Calculations on the surface dissociation step CH₃NH* + * → CH₂NH* + H* on N/Ti-terminated TiN(100) with RPBE//rev-vdW-DF2 (remark: not checked against measurements) yield a ΔE_r (each adsorbed species calculated separately) of 1.12 eV.

With r2SCAN+rVV10, we obtain for tricarbonyl(2,3-dimethylbutadiene)ruthenium adsorbed on hydroxylated α-Al2O3(0001), with 15.3 bridging OH per nm² (coverage 0.73 per nm², intact) a deformation energy of the substrate of 0.03 eV, an adsorbate strain energy (distortion/interaction analysis) of 0.01 eV, an interaction energy between the distorted adsorbate and distorted surface of -0.80 eV and a nonlocal vdW term of the adsorption energy of -0.47 eV.

Calculations on the TiCl₄ + bare diamond(100)-(2×1) symmetric-dimer system (undissociated, 0.99 molecules/nm²) with r2SCAN+rVV10 (remark: partly dissociated, with a bond stretched by over 18%) yield a shortest bond from adsorbate Ti to surface C of 2.10 Å, a shortest bond from adsorbate Cl to surface C of 1.81 Å and a largest change in Ti-Cl bond length on adsorption of 0.489 Å.

With scalar-relativistic ωB97M-V, we obtain for an isolated system of one neutral argon atom and one neutral iron atom (state: lowest found, energy reference: free atoms) (remark: not checked against measurements) an interatomic potential at 1.8 Å of 3.254 eV, an interatomic potential at 2 Å of 1.699 eV, an interatomic potential at 2.2 Å of 1.017 eV, an interatomic potential at 2.4 Å of 0.671 eV, an interatomic potential at 2.6 Å of 0.431 eV and an interatomic potential at 2.8 Å of 0.265 eV.

Calculations on a free-standing (100) film of 8 cation layers cut from polar orthorhombic (Pca21) Hf0.5Zr0.5O2 (polar axis c, Hf and Zr in alternate planes, with 2 H2O taken up on each face per 26 Å² cell) with r2SCAN+rVV10 (remark: not checked against measurements) yield a percent change in the distance between cation planes 7 and 8 with respect to the bulk (counting from the positively polarized surface) of 0.9 %.

Calculations on gaseous Cr(CO)6 (name: hexacarbonylchromium) with r2SCAN-D4//ωB97X-D3(BJ) (remark: not checked against measurements) yield an electron affinity E(optimized neutral) − E(optimized anion) of 0.81 eV and an anion VDE of 1.96 eV.

Calculations on Heusler Ni2HfAl (Fm-3m) with PBEsol (remark: not checked against measurements) yield a squared Drude plasma energy of 22.5 eV².

Calculations on the reaction SiH3OC(CH3)(CHC(CH3)(O))* → SiH2OC(CH3)(CHC(CH3)(O))* + H* on Sc/Si-terminated ScSi(010) (axes c < a < b) with RPBE//rev-vdW-DF2 (remark: not checked against measurements; the program warned about an electronic state; a lower, chelated state may have been missed) yield a ΔE_r (each adsorbed species calculated separately) of -0.21 eV.

Calculations on Al on Mo's site in a stack of monoclinic HfO2(010) between Mo(110) electrodes (electrode plane in contact with the oxide, interface 1, first shell of 10 Mo + 1 O, defect coverage 9.4×10¹³ cm⁻²) with LAK (remark: one site in one model; not checked against measurements) yield a formation energy at the electrode's Fermi level (against fcc Al and bcc Mo) of -1.03 eV.

With LDA, we obtain for Pb-doped polar orthorhombic HfO₂ (Pca2₁) with Pb on 9.38% of cation sites and charge-compensating vacancies on 4.69% of O sites (zero stress, one Hf₂₉Pb₃O₆₁ special quasirandom structure (SQS)) (remark: not checked against measurements) an arithmetic mean of the Voigt and Reuss bulk moduli of 178 GPa and a shear modulus G (VRH) of 94 GPa.

Calculations on Ta/N co-substituted tetragonal ZrO₂ of space group P42/nmc, with Ta on 3.12% of cation sites and N on 1.56% of anion sites (zero stress, one Zr₃₁TaO₆₃N special quasirandom structure (SQS)) with HSE06 on r2SCAN+rVV10 geometries (remark: the same calculation in r2SCAN+rVV10 missed its lab check) yield an energy above the polar orthorhombic phase (Pca2_1) of 33.3 meV per formula unit.

Calculations on SiH2(NHtBu)2 adsorbed on Mo(110), with half a layer of O in threefold hollows (2×1) (undissociated, 0.55 molecules/nm²) with r2SCAN+rVV10 (remark: at best metastable, as a reacted form is lower in r2SCAN+rVV10) yield a deformation energy of the substrate of 0.14 eV, an adsorbate strain energy (distortion/interaction analysis) of 0.52 eV, an interaction energy between the distorted adsorbate and distorted surface of -2.26 eV and a nonlocal vdW term of the adsorption energy of -0.88 eV.

With r2SCAN+rVV10, we obtain for Pca2₁ Hf₀.₅Zr₀.₅O₂ with 12.5% V on cation sites and 6.25% N on anion sites (stress-free, one Hf₁₄Zr₁₄V₄O₆₀N₄ SQS, homogeneous ferroelectric reversal along the tetragonal-mediated path) (remark: this method missed its lab check; the tetragonal structure is distorted; real films switch at far lower fields) an intrinsic coercive field from max. dE/dP along the path, forward switching of 31.1 MV/cm and a backward-switching intrinsic E_c, from the steepest gradient of the energy–polarization path of 20.5 MV/cm.

With optB88-vdW//r2SCAN+rVV10, we obtain for the reaction O-H* + Ru(tmm)(CO)3 → O-Ru(CO)3(tmm·H)* (Ru(tmm)(CO)3 = tricarbonyl(trimethylenemethane)ruthenium) at a full inhibitor layer of acetic acid (bound by AcOH + OH* → C2H3O2* + H2O; 4.1 per nm²), less one molecule per cell, on amorphous MoO₃ surface bearing 4.1 OH groups per square nanometer, a model of the native oxide on Mo metal (supercell area of 1.46 nm²) (remark: not checked against measurements; a structure isn't fully relaxed; one patch of a glass that a learned potential made; the reference layer relaxed to a lower form) a ΔE, separated reactants → adsorbed products of -0.84 eV.

With r2SCAN + transition-state theory with a kT/h prefactor, we obtain for a Si•(O₂Si) dangling bond near the Si(001)/SiO₂ boundary in interface model 2 (0.9 Å into the amorphous SiO2 from interface 1, total charge 0, reaction: Si• + H2O → Si-OH + H) (remark: one path at one site in one model; the bonds that change differ from those named; not checked against measurements) a decadic logarithm of the ZPVE-corrected rate constant of the reverse reaction in s⁻¹ at 125 °C of 6.0 and a decadic logarithm of the ZPVE-corrected rate constant of the reverse reaction in s⁻¹ at 400 °C of 9.1.

Calculations on the aqueous cleavage of the Si-Ge bond of Si(GeH3)2(OH)-GeH3 (a cluster model of SiGe) by OH⁻ (3 further explicit waters, etchant at 1 mol/L, associative path) with ωB97M-V/SMD//B3LYP-D4 (remark: this method missed its lab check; ωB97M-V's barriers for Ge and SiGe are far above those from measured etch rates) yield a gas-phase electronic contribution to the activation free energy at 25 °C of 15.5 kJ/mol, a continuum solvation component of the Gibbs free energy barrier at 25 °C of 34.7 kJ/mol, a zero-point vibrational energy (ZPVE) contribution to the Gibbs energy of activation at 25 °C of -0.7 kJ/mol, a thermal enthalpy term ΔH‡_therm of the Gibbs energy of activation at 25 °C of -6.3 kJ/mol and an entropy term (-TΔS) of the free energy barrier at 25 °C of 15.8 kJ/mol.

With scalar-relativistic r2SCAN, we obtain for an isolated system of one neutral magnesium atom and one neutral iodine atom (lowest state found, positive when the dipole vector (− to +) points toward I) a μ(R = 1.1 Å) of 2.21 D, a μ(R = 1.2 Å) of 1.86 D, a μ(R = 1.3 Å) of 1.47 D, a μ(R = 1.4 Å) of 1.07 D, a μ(R = 1.5 Å) of 0.70 D and a μ(R = 1.6 Å) of 0.38 D.

Calculations on gaseous SiF(NMe2) (name: (dimethylamido)fluorosilicon) with r2SCAN-D4//ωB97X-D3(BJ) (remark: not checked against measurements) yield a first vertical ionization energy of 9.03 eV and an adiabatic ionization energy of 8.61 eV.

With r²SCAN, we obtain for a Ga atom (neighbours O at 1.78, 1.83, 1.88 and 2.04 Å; nearest metal Ga at 2.85 Å; 3.0 Å from the defect) at an O vacancy (charge +2; the missing O was bonded to 1 In and 2 Ga; nearest metals Ga at 2.2 Å, In at 2.6 Å, Ga at 3.0 Å, Zn at 3.4 Å and In at 3.5 Å) in amorphous In-Ga-Zn-O (In:Ga:Zn = 1:3:2) (remark: not checked against measurements; a learned potential made the glass; includes a lasting rearrangement of the glass; without the cell's charged background, about 0.2 eV higher per unit of positive charge; with the core hole its sign may differ) an initial-state Ga 1s core-level binding energy shift relative to the Ga average in the defect-free film of 0.67 eV and an initial-state ΔBE(Ga 1s) vs. the same atom without the defect of 0.37 eV.

With B2GP-PLYP-D3(BJ)//ωB97X-D3(BJ), we obtain for the gas-phase dissociative ionization e⁻ + CoCp(OH2) → Co(OH2) + Cp⁺ + 2 e⁻ (remark: not checked against measurements) an E_th (thermochemical, 0 K) of 11.79 eV.

With rev-vdW-DF2//r2SCAN+rVV10, we obtain for the reaction [C2H3O2]* + Ru(tmm)(CO)3 → [C2H3O2]Ru(tmm)(CO)2* + CO (Ru(tmm)(CO)3 = tricarbonyl(trimethylenemethane)ruthenium) at a full inhibitor layer of acetic acid (bound by AcOH + OH* → C2H3O2* + H2O; 4.5 per nm²) on hydroxylated monoclinic ZrO₂(1̄11) with 4.5 bridging OH nm⁻² (supercell area of 1.33 nm²) (remark: not checked against measurements) an E_TS − E(separated reactants) of 1.53 eV, an E_a from the adsorbed state of 2.12 eV, a ΔE, separated reactants → adsorbed products of 1.24 eV and a reaction energy to the fully separated products, referenced to the separated reactants of 1.59 eV.

Calculations on gaseous AlOF2⁻ (singlet, anion of: difluorooxoaluminium) with ωB97X-D3(BJ) yield an ω_harm (mode 1 of 6, numbered by increasing wavenumber) of 277 cm⁻¹, an ω_harm (mode 2 of 6, numbered by increasing wavenumber) of 278 cm⁻¹, an ω_harm (mode 3 of 6, numbered by increasing wavenumber) of 325 cm⁻¹, an ω_harm (mode 4 of 6, numbered by increasing wavenumber) of 650 cm⁻¹, an ω_harm (mode 5 of 6, numbered by increasing wavenumber) of 756 cm⁻¹ and an ω_harm (mode 6 of 6, numbered by increasing wavenumber) of 1055 cm⁻¹.

With ωB97X-D3(BJ), we obtain for gaseous CrO2(OH) (name: hydroxodioxochromium) a Hirshfeld partial charge on chromium of 0.82 e, a Hirshfeld charge on each terminal O atom bonded to the central Cr of -0.33 e, a charge on the hydroxy group from Hirshfeld population analysis of -0.15 e, a Hirshfeld spin population ρ_spin(Cr) of 1.12, a spin population (Hirshfeld) of each terminal oxygen attached to the central chromium of -0.07 and a Hirshfeld spin on the coordinated OH group of 0.00.

Calculations on the gas-phase dissociative ionization e⁻ + PtCl2 → PtCl⁺ + Cl + 2 e⁻ with CCSD(T)//ωB97X-D3(BJ) (remark: not checked against measurements) yield an E_th (thermochemical, 0 K) of 13.11 eV.

Calculations on the gas-phase ligand exchange Si(CH3)3(N(CH3)2) + AlH3 → SiH(CH3)2(N(CH3)2) + AlH2(CH3) with ωB97X-D3(BJ) yield an activation entropy at 298 K and 1 bar relative to the separated reactants on the singlet surface of -194.1 J/(mol K) and a ΔE_ZPE (singlet TS minus separated reactants) of 17.8 kJ/mol.

Calculations on CoH(PF₃)₄ on Co/Si-terminated CoSi(100) with detailed balance with unit sticking on rev-vdW-DF2 (remark: this method missed its lab check on binding energies) yield a log10(k_d/s⁻¹) for desorption at 200 °C of 10.2, a log10(k_d/s⁻¹) for desorption at 300 °C of 11.4 and a log10(k_d/s⁻¹) for desorption at 400 °C of 12.3.

With PBE0-D3(BJ)//ωB97X-D3(BJ), we obtain for the gas-phase dissociative electron attachment e⁻ + GaBr3(OMe2) → GaBr3⁻ + Me2O (remark: not checked against measurements) an E_th (thermochemical, 0 K) of -1.14 eV.

With ωB97M-V//ωB97X-D3(BJ), we obtain for the gas-phase dissociation TaF4(OtBu)⁻ → TaF3(OtBu)⁻ + F (remark: not checked against measurements) an energy change on dissociation at 0 K of 5.30 eV.

Calculations on a freestanding (111)-oriented monoclinic HfO₂ (P21/c) thin film with a thickness of 5 cation layers (after adsorption of 3 NH₃ per 49 Å² on each of the two surfaces) with r2SCAN+rVV10 (remark: not checked against measurements) yield an effective coordination number (ECN) in cation layer 1 from the surface, top and bottom averaged of 6.3, an effective coordination number (ECN) in cation layer 2 from the surface, top and bottom averaged of 6.7 and an effective coordination number (ECN) in cation layer 3 from the surface, top and bottom averaged of 6.8.

With DLPNO-CCSD(T)/CBS//B3LYP-D4 plus ωB97M-V/SMD solvation with no outer waters, we obtain for [In(C₂H₄NO₂)(H₂O)₄]²⁺ + C₂H₄NO₂⁻ = [In(C₂H₄NO₂)₂(H₂O)₂]⁺ + 2 H₂O (aqueous) (ligand, in any protonation state: glycinate) (remark: the same calculation in ωB97M-V/SMD missed its lab check; the method's mean absolute error on like measurements is 9.5 log units) a decadic logarithm of the complexation constant at 25 °C of 17.6.

With B2GP-PLYP-D3(BJ)//ωB97X-D3(BJ), we obtain for the Y(OH)⁺ + OH + 2e⁻ channel in electron ionization of gas-phase Y(OH)₂ (remark: not checked against measurements) an E_th (thermochemical, 0 K) of 11.05 eV.

With LDA, we obtain for rutile TiO2 with 2 Sc for Ti and 1 O vacancy in 8 formula units (lowest arrangement found, (101) film clamped to the lattice of RuO2, space group P1, the ideal rutile cell's axes, single domain at 0 K and fixed strain) (remark: the same calculation in r2SCAN+rVV10 missed its lab check; undoped rutile TiO2 comes out much too soft) a minimum principal static relative permittivity of 24.7, an intermediate principal static relative permittivity of 38.1 and an ε_static (largest eigenvalue) of 48.5.